DFT (r2SCAN) gives AgGa$_3$(BO$_3$)$_4$ (space group R32, #155) a B 2p orbital occupancy per atom of 1.0, a centroid of the occupied B 2p PDOS (E$_F$ = 0) of -4.63 eV, an O 2p orbital occupancy per atom of 4.9 and a centroid of the occupied O 2p PDOS (E$_F$ = 0) of -3.02 eV.

DFT (r2SCAN) gives Ca2ZrPt7P3 (space group I-4m2) a Zr 4d orbital occupancy per atom of 2.9, a centroid of the occupied Zr 4d PDOS (E$_F$ = 0) of -4.18 eV, a Pt 5d orbital occupancy per atom of 8.9, a centroid of the occupied Pt 5d PDOS (E$_F$ = 0) of -4.13 eV, a P 3p orbital occupancy per atom of 3.9 and a centroid of the occupied P 3p PDOS (E$_F$ = 0) of -4.94 eV.